DFT results

tetragonal RbLiSiP2 (space group P4_222, #93) | r2SCAN+rVV10 | density ρ: 2.68 g/cm³ | E_coh per atom: 3.54 eV per atom
monoclinic RbNaTiO3 (space group C2/c, #15) | r2SCAN+rVV10 | shear modulus of elasticity: 22.7 GPa | E-modulus: 61.6 GPa
monoclinic Li2SiP2 (space group Cc, #9) | HSE06 | theoretical E_g: 2.37 eV
orthorhombic KOsO2Cl2 (space group C222_1, #20) | r2SCAN | formation energy from the elements: -1.24 eV per atom
tetragonal Li6SmRh (space group P4mm, #99) | r2SCAN (remark: 4f moments left out) | magnetic moment per atom: 0.00 Bohr magnetons per atom
rhombohedral BaLaTe2 (space group R-3m, #166) | PBE | atomic volume: 38.3 Å^3/atom
tetragonal RbCrCl2 (space group P4/mmm, #123) | r2SCAN | magnetic moment per atom: 0.00 Bohr magnetons per atom
tetragonal CrMoBr6 (space group P4_2/m, #84) | r2SCAN+rVV10 | formation energy from the elements: -0.88 eV per atom
Ba2BeO3 (space group Cmcm) | r2SCAN | formation energy from the elements: -2.79 eV per atom
trigonal ThMoO4(TeO3) (space group P3m1, #156) | HSE06 | theoretical direct gap E_g^dir: 5.39 eV
orthorhombic CaYMoO4 (space group Imma, #74) | r2SCAN+U | magnetic moment per atom: 0.00 Bohr magnetons per atom
rhombohedral GdTi3Te6 (space group R-3, #148) | r2SCAN | magnetic moment per atom: 0.80 Bohr magnetons per atom
Ba2MgBiSb (space group Cmc21) | HSE06 | theoretical direct gap E_g^dir: 1.20 eV | density ρ: 5.29 g/cm³ | energy above the convex hull of competing phases: -1 meV per atom
orthorhombic copper manganite (space group Imma, #74) | r2SCAN | formation energy from the elements: -1.72 eV per atom
hexagonal Sr2HgF6 (space group P-62m, #189) | HSE06 | theoretical E_g: 5.30 eV
MnTeO3 (space group R-3) | r2SCAN+U | theoretical direct gap E_g^dir: 2.36 eV